Simulation summary

Task: estimate the rev-vdW-DF2 result for ZnCl adsorbed on Rh(111) already carrying 11.9 Zn adatoms per square nanometre (1.01 nm² surface supercell) (remark: the surface itself rearranges).
Answer: d(Zn_ads–Rh_surf), shortest 2.50 Å, nearest-neighbor distance from adsorbate Zn to surface Zn 2.90 Å, d(Cl_ads–Zn_surf), shortest 2.36 Å and Zn–Cl bond length in the adsorbate 2.36 Å